Simulation summary

Calculations on tetragonal Sr2Pd5Cu2Bi intermetallic (P4/mbm, no. 127) with r2SCAN yield an electric field gradient (EFG) Vzz at strontium nuclei of -3.04 ×10²¹ V/m², a (Vxx − Vyy)/Vzz at the Sr site of 0.99, an abs(CQ) for Sr of 22.4 MHz, a max. NQR freq. (Sr) of 3.43 MHz, an electric field gradient (EFG) Vzz at copper nuclei of -6.10 ×10²¹ V/m² and a (Vxx − Vyy)/Vzz at the Cu site of 0.46.

With r2SCAN, we obtain for rhombohedral yttrium platinum sulfide Y2PtS (R-3m, no. 166) an absorption cross section per unit volume of a small sphere in water from 400 to 700 nm of 21 μm²/μm³ and an absorption cross section per unit volume of a small sphere in water from 700 to 1350 nm of 13 μm²/μm³.

Calculations on monoclinic Cd2Sn2SbP3 (C2, no. 5) with r²SCAN+rVV10 yield a Sb 5s-band center vs. VBM (occupied states) of -9.03 eV, a per-atom electron population of the occupied Sb(5p) states of 3.9, a Sb 5p-band center vs. VBM (occupied states) of -2.17 eV, a per-atom electron population of the occupied P(3p) states of 4.1 and a P 3p-band center vs. VBM (occupied states) of -2.79 eV.

Calculations on tetragonal TiNi2ZnAl4 intermetallic (I4/mmm, no. 139) with r2SCAN yield an avg. Bader charge (Ti) of 1.00 e, an avg. Bader charge (Ni) of -2.27 e, an avg. Bader charge (Zn) of -0.85 e and an avg. Bader charge (Al) of 1.10 e.

Calculations on tetragonal scandium titanium sulfide ScTiS (P4/nmm, no. 129) with r2SCAN yield an absorptive part of the interband relative permittivity at 3 eV of 13 and an absorptive part of the interband relative permittivity at 5 eV of 6.4.

Calculations on triclinic La3IrAg intermetallic (P-1, no. 2) with r2SCAN yield a partial DOS of La 5d states at EF per eV and La atom of 1.03, a partial DOS of La 4f states at EF per eV and La atom of 0.10, a partial DOS of Ir 5d states at EF per eV and Ir atom of 0.18 and a partial DOS of Ag 4d states at EF per eV and Ag atom of 0.054.

Calculations on triclinic Np3O8F2 (P-1, no. 2) with r²SCAN+rVV10 yield a 300 K effective density of valence-band states NV of 5.9e+21 cm^-3, a ΔE to next VB (same spin) of 0.05 eV and an energy separation between the spin-up and spin-down valence-band maxima of 0.01 eV.

With r²SCAN+rVV10, we obtain for rhombohedral sodium scandium neptunium selenide Na3Sc3NpSe8 (R-3m, no. 166) an electron DOS mass mde of 7.5 m_e, an effective density of states for electrons at T = 300 K of 5.2e+20 cm^-3, an energy separation to the next conduction band of the same spin of 0.04 eV, a hole effective mass mp* of 5.0 m_e, a DOS effective mass m*_DOS (holes) of 4.3 m_e and a 300 K effective density of valence-band states NV of 2.2e+20 cm^-3.

Calculations on orthorhombic sodium strontium chloride Na2SrCl4 (Cmcm, no. 63) with r²SCAN+rVV10 yield a Pugh ratio (K/G) of 1.93, a longitudinal wave velocity of 4.27 km s⁻¹, a transverse sound velocity of 2.37 km s⁻¹, a Debye-averaged speed of sound of 2.64 km s⁻¹, a θD of 271 K and a minimum lattice thermal conductivity of 0.60 W/(m K).

With r2SCAN, we obtain for Y3Pd3Al8 (C2/m) a calculated band-gap energy of 0.00 eV.

With r2SCAN, we obtain for tetragonal HfTi5In4 intermetallic (P4/mmm, no. 123) a partial DOS of Hf 5d states at EF per eV and Hf atom of 0.23, a partial DOS of Ti 3d states at EF per eV and Ti atom of 0.72, a partial DOS of In 5s states at EF per eV and In atom of 0.011 and a partial DOS of In 5p states at EF per eV and In atom of 0.10.

With r²SCAN+rVV10, we obtain for rhombohedral BaSrPtAl intermetallic (R3m, no. 160) a per-atom electron population of the occupied Ba(5p) states of 6.0, a normalized first moment of the occupied Ba 5p projected density of states about EF of -14.19 eV, a per-atom electron population of the occupied Pt(5d) states of 9.3, a normalized first moment of the occupied Pt 5d projected density of states about EF of -3.47 eV, a per-atom electron population of the occupied Al(3p) states of 2.5 and a normalized first moment of the occupied Al 3p projected density of states about EF of -2.49 eV.

With r2SCAN, we obtain for Ce2Ir3Cu (R-3m) a heat of formation of -0.69 eV/atom.

Calculations on double perovskite Sr2LuNbO6 with r2SCAN yield a shortest Nb–O distance of 1.99 angstrom, a shortest Lu–O distance of 2.19 angstrom and a shortest Sr–O distance of 2.52 angstrom.

Calculations on cubic NbFe4Ag intermetallic (F-43m, no. 216) with r2SCAN yield a reflectance at 450 nm of 49 %, a reflectance at 550 nm of 60 %, a reflectance at 633 nm of 58 % and a reflectance at 650 nm of 58 %.

Calculations on monoclinic dicalcium silicate (P2_1/c, no. 14) with r2SCAN yield an elastic stiffness C11 of 173 GPa, an elastic stiffness C12 of 72.1 GPa, an elastic stiffness C13 of 68.9 GPa, an elastic stiffness C22 of 150 GPa, an elastic stiffness C23 of 72.0 GPa and an elastic stiffness C33 of 127 GPa.